Simulation summary

Compound	Space group	Method	Result
double perovskite tricalcium tungstate	-	HSE06, of the electrons alone, at long wavelengths	birefringence 0.033; refractive index 1.948
NaLiBe2F6	Pbca	DFT-r2SCAN	volume 9.9 Å³/atom
SbCl	P2_1/m, #11	r²SCAN+D4	net magnetic moment 0.00 μB/atom
Li2PtSi2	R-3m, #166	DFT-r2SCAN	density 6.87 g/cm³; energy above competing phases 60 meV/atom; cohesive energy 4.17 eV/atom; states at Fermi level 0.24 per eV per atom
Li2HgSnSe4	I-4	the Wannier-Mott model (on r²SCAN's masses and permittivity)	radius of the exciton by the Wannier-Mott model 19.7 Å; binding energy of the exciton by the Wannier-Mott model 0.061 eV
pyrite-type CdSe2	-	DFT-r2SCAN	electronic permittivity 8.91
SrTe2Cl	Cmcm, #63	r²SCAN+rVV10, from the Fermi surface	mean plasma frequency 6.49 eV
lead tetrafluorostannate	Aem2, #39	r²SCAN+rVV10	volume 16.0 Å³/atom
Sc2Ti2Si2H	I4/mmm, #139	r²SCAN+rVV10	volume 15.5 Å³/atom
Th4Si3Te2	P-3m1	DFT-r2SCAN	density 8.53 g/cm³; energy above competing phases 6 meV/atom; cohesive energy 5.75 eV/atom; states at Fermi level 0.43 per eV per atom
Ca2Pt3Si	R-3m, #166	r²SCAN, from the Fermi surface	mean plasma frequency 4.92 eV
CsLuCdTe3	Cmcm, #63	DFT-HSE06	theoretical band gap 2.19 eV
YIO4	P2/c	DFT-HSE06	theoretical least direct gap 3.47 eV; theoretical band gap with spin-orbit coupling 3.29 eV; density 5.86 g/cm³; energy above competing phases 179 meV/atom
KAu3S2	P-3m1, #164	DFT-r2SCAN	formation energy -0.49 eV/atom
Ba2AuP7	P2_1/m, #11	r²SCAN+rVV10	net magnetic moment 0.00 μB/atom
Rb2Zn(N3)4	Pca2_1, #29	DFT-r2SCAN	volume 16.6 Å³/atom